With HSE06+D3, we obtain for ordered In0.25Ga0.75Te0.75S0.25 (space group P3m1) a lowest optical phonon at the zone centre (negative if imaginary) of 13.66 cm⁻¹.
Calculations on AsBi2ScSe4Te2 (space group Cm) with r2SCAN+rVV10 (remark: doubtful: it includes the strain energy of another functional's geometry) yield a formation energy of -0.60 eV/atom.
With MN15-L, we obtain for infinite-layer LaNiO2 ((100) in-plane biaxial strain of -2%) a net magnetic moment of 0.16 μB/atom.
Calculations on Ba2NaO4Sc (space group P4/mmm) with DFT (r2SCAN) (remark: doubtful) yield a hole mass (harmonic mean over directions) of 0.922 m_e.
With DFT-PBEsol, we obtain for GeN4Sc2Zn (space group Pm) a lowest optical phonon at the zone centre (negative if imaginary) of 114.3 cm⁻¹.
Calculations on Cu5SeZn (space group P4/mmm) with DFT-PBEsol (remark: without LO-TO splitting) yield a highest zone-center phonon frequency of 226 cm-1.
Calculations on In4AlAsN2Sb2 (space group Cm) with DFT-PBEsol yield a formation energy of 0.00 eV/atom.
Calculations on zinc silicon nitride (space group R3m) with TASK yield a mean electron effective mass of 0.28 m_e.